DFT results

Q: What does r2SCAN+rVV10 give for MnCu2SiTe4 (I-42m, tetragonal) (temperature: 300 K)?
A: The cubic anharmonic force as a percentage of the harmonic force at classical thermal displacements is 21, the four-phonon share of heat-carrying phonon scattering in per cent is 17 and the Wigner coherence term as a percentage of total κL is 1.

Task: estimate the DFT-r2SCAN result for Zn4Er8Ba5O21 (I4/m, tetragonal).
Answer: average second-order on-site IFC of Ba atoms 107 N/m, average second-order on-site IFC of Er atoms 252 N/m, average second-order on-site IFC of Zn atoms 177 N/m and average second-order on-site IFC of O atoms 149 N/m